Simulation summary

InP, (001) in-plane biaxial strain of -0.75%; GFN1-xTB (tight binding); elastic strain energy 0.728 meV per atom; average in-plane stress (σ$_{xx}$ + σ$_{yy}$)/2 (tensile > 0) -0.586 GPa
B20 AlPt; GGA-PBEsol (remark: doubtful); density of states N(E) averaged over approximately E$_{F}$ ± 0.2 eV 0.166 states/eV per atom